First-principles data

[DD-PBE0 on HSE06 geometries] 4H-SiC (space group P63mc), Mg on Si's site next to P on Si's site, 4H polytype, charge +1, spin 1, on the quasi-cubic site of Si and the quasi-cubic site of Si, about C1 symmetry, nucleus: Si with 4 C at 1.85 to 1.89 Å, 3.77 Å from the atom with the most spin (remark: the isotropic part lacks core polarization): ²⁹Si Fermi contact term = 12.7 MHz, ²⁹Si anisotropic HFCC A_aniso (A∥ = A_iso + 2A_aniso) = 0.23 MHz